First-principles data

[SCAN+rVV10] ScInN2 [P-4m2]: ΔH_mix relative to InN (F-43m) and ScN (F-43m) = 2.982 meV per atom